Within hybrid DFT (HSE06), a neutral Ba interstitial in BaZnIn6 (space group P4/mmm) (32-atom cell, from the pure elements) (remark: doubtful: it includes the strain energy of another functional's geometry) is found to have a defect formation energy of 1.53 eV.

Neutral interstitial B in cubic Ca3Ir4Ge4 (space group #217) (33-atom supercell, elemental reference states) was studied in PET-OMat-S (machine-learned potential), where its defect formation energy equals 1.05 eV.

Within hybrid DFT (HSE06), a neutral Zr-site vacancy (site 2 of 2) in rhombohedral Hf3Zr4N7 (space group #146) (28-atom supercell, elemental reference states) (remark: doubtful: it includes the strain energy of another functional's geometry) is found to have a defect formation energy of 2.07 eV.

A neutral Te antisite on the I site in a sheet of CoTeI (36-atom supercell, elemental reference states) was studied in hybrid DFT (HSE06) (remark: doubtful: it includes the strain energy of another functional's geometry), where its defect formation energy equals 0.00 eV.

Within DFT (PBEsol), a neutral Sr-site vacancy in cubic SrAuBi (space group #216) (24-atom supercell, elemental reference states) is found to have a defect formation energy of 3.13 eV.

Within optPBE-vdW, a neutral Mg-on-Ca antisite (site 1 of 2) in Ca3MgIn12 (space group P4/mmm) (32-atom cell, from the pure elements) (remark: doubtful: it includes the strain energy of another functional's geometry) is found to have a defect formation energy of 1.36 eV.

A neutral Ti-on-Pd antisite (12-fold site) in TiPd5Si (space group P4/mmm) (28-atom cell, from the pure elements) was studied in DFT (PBEsol), where its defect formation energy equals 1.12 eV.

Within DFT (PBEsol), a neutral Al-site vacancy in tetragonal Ag5Al4 (space group #139) (aluminum-rich, 27 atoms/cell) is found to have a defect formation energy of 0.30 eV.

A neutral Mg vacancy in MgSc2Sn2 (space group P4/mbm) (30-atom cell, from the pure elements) was studied in PET-MAD-S 1.6 (machine-learned potential), where its defect formation energy equals 1.11 eV.

Within DFT (r2SCAN), a neutral native Pb interstitial in trigonal Pb2Sn4Se5Te (space group #156) (36-atom supercell, elemental reference states) (remark: doubtful: a label or description may not fit the structure that was computed) is found to have a defect formation energy of 1.83 eV.

A neutral Zn-site vacancy (next to 12 Zn) in cubic RhZn7 (space group #225) (rhodium-rich, 32 atoms/cell) was studied in DFT (PBEsol), where its defect formation energy equals -0.07 eV.

Within PET-OMat-S (machine-learned potential), neutral interstitial H in monoclinic ordered Sn0.0625Ge0.375Si0.5625 (space group #6) (32-atom supercell, elemental reference states) is found to have a defect formation energy of 1.14 eV.